Within r²SCAN + T-matrix and Boltzmann transport, Ga(C) in 4H-SiC (polytype 4H, C h-site, defect charge +2, spin 2S = 3, no carrier-phonon scattering, N_def = 1×10²⁰ cm⁻³, orientational average) (remark: this method missed its lab check on dopants that give free carriers; the defect's scattering is probably a little low; leaves out scattering by the defect's spin or reorientation) is found to have a lattice thermal conductivity κL at 300 K for a boundary mean free path of 20 nm of 23.9 W/(m K), a lattice thermal conductivity κL at 300 K for a boundary mean free path of 100 nm of 49.5 W/(m K) and a lattice thermal conductivity κL at 300 K for a boundary mean free path of 1000 nm of 82.4 W/(m K).